Calculated properties

crystal  symmetry  system  functional  remark  result
rutile GeO2  P42/mnm  vanadium (V, which isn't a vacancy) on Ge's site, charge -1, spin 1, about D2h symmetry, nucleus: O with 3 Ge at 1.87 to 1.92 Å, 3.94 Å from the atom with the most spin, mean of 8 alike  PBEsol on HSE06 geometries  -  ¹⁷O isotropic hyperfine coupling constant -1.39 MHz; uniaxial hyperfine constant b of the oxygen-17 nucleus (A∥ = a + 2b) -0.17 MHz; nuclear quadrupole coupling constant of ¹⁷O 7.73 MHz; Voronoi atomic spin population ρ 0.001 electrons
rutile magnesium difluoride  P42/mnm  bromine-for-fluorine substitution  DFT-HSE06  a charge may not be stable; the carriers may be the host's own; the host's gap may be too narrow  transition level (4+/3+) above Ev 0.70 eV; transition level (4+/3+) below Ec 8.76 eV; triple donor level (3+/2+) above Ev 0.72 eV; triple donor level (3+/2+) below Ec 8.75 eV
the third transition state in the aqueous cleavage of the Ge-O bond of Ge(OH)3-OGe(OH)3 (a cluster model of GeO2) by F⁻  -  4 further explicit waters, etchant at 1 mol/L, associative path; at this point: Ge-O breaks and H transfer  ωB97M-V/SMD//B3LYP-D4  -  WBI of the Ge–O bond to the leaving group 0.13; intrinsic atomic orbital (IAO) charge on the Ge center 1.78 e; leaving-oxygen IAO charge -0.86 e
amorphous 4:1:1 indium-gallium-zinc oxide  -  In atom (bonded to 6 O at 2.07 to 2.27 Å), defect-free quenched configuration #7  r2SCAN with semicore states  such values missed their lab check, which had only other elements; a learned potential made the glass  nuclear quadrupole interaction constant C_Q(¹¹⁵In) -230 MHz
InAlP2  P-4m2  Pt on Al's site  DD-RSH-CAM  -  highest thermodynamically stable charge state 1 e; lowest stable charge state q -2 e
Ni at the Σ5 (001) twist grain boundary in fcc Cu  -  substituting for Cu, 3.13 solute atoms per nm²  LAK + Landauer transport  the same calculation in r2SCAN missed its lab check on pure metals' clean boundaries; the solute hardly binds there; the solute's site lies off the boundary plane; may not be converged  change in specific resistance relative to the clean grain boundary 0.041 fΩ m²; specific resistance (resistance × area) 0.197 fΩ m²; average reflection probability R 17.9 %; Landauer conductance per unit area 0.9067 ×10¹⁵ S/m²
IrCl(CO)3(ads) → Ir(CO)3(ads) + Cl(ads) on Si-terminated IrSi(011), axes b < a < c, at an Si precoverage of 7.6 nm⁻²  -  surface cell area 1.57 nm²  harmonic transition-state theory on r2SCAN+rVV10//rev-vdW-DF2  the same calculation in rev-vdW-DF2 missed its lab check on clean surfaces' barriers; no saddle, as the path falls straight to the products; may be too fast, as any rise to the separated fragments isn't counted  log₁₀ of the surface reaction probability per collision from the gas phase at 300 °C 0.0
amorphous phase of InGaZnO4 (3 K/ps quench)  -  O atom (bonded to 1 In, 1 Ga and 2 Zn at 1.87 to 2.24 Å), defect-free quenched configuration #6  r2SCAN with semicore states  such values missed their lab check; a learned potential made the glass  nuclear quadrupole coupling constant C_Q of ¹⁷O -2.74 MHz
hafnium zirconate  Pc  missing hafnium atom, μ_tot(q = -2) = 0 μB, μ_tot(q = -3) = 1 μB, q = -3 in a metastable atomic configuration  DD-r2SCAN  one charge is never the lowest (negative U)  triple acceptor level (2-/3-) above Ev 2.27 eV; triple acceptor level (2-/3-) below Ec 4.06 eV
Ta2O5 with an amorphous structure  -  reaction Ta-O + HBr → Ta-Br + H-O of one molecule with one Ta-O bond, one typical bond, r = 1.81 Å, θ(Ta–O–Ta) = 141°, nearest neighbors of attacked Ta: 5 O, of leaving O: 2 Ta  r2SCAN on r2SCAN+rVV10 geometries  the same calculation in r2SCAN+rVV10 missed its lab check on reaction energies; a learned potential made the glass; other bonds change too; the search is unsure in glasses with a metal; the molecule splits at another bond first; the attacked bond doesn't fully break; the search may have missed a lower form  energy of reaction from the separated gas molecule and glass, negative when energetically favored 1.68 eV
zinc-blende gallium monoarsenide  -  tungsten-for-gallium substitution, charge 0, spin 1/2, about D2d symmetry, nucleus: As with 4 Ga at 2.45 to 2.46 Å, 4.71 Å from the atom with the most spin, mean of 8 alike  DD-PBE0 on HSE06 geometries  the ground state is unsure; the isotropic part lacks core polarization  ⁷⁵As isotropic hyperfine coupling constant a_iso 0.64 MHz; axial component T of the As-75 hyperfine tensor (A∥ = a_iso + 2T) 1.17 MHz
TiC  Fm-3m  F trapped at a vacancy of C, F next to 6 Ti, including the vacancy's formation, F taken from F2 gas, removed C referred to the pure element  RPBE on rescaled r2SCAN geometries  not checked against measurements  energy of solution ΔE_sol (ZPE not included) -3.17 eV; energy of dissolution (r2SCAN ZPVE included) -3.14 eV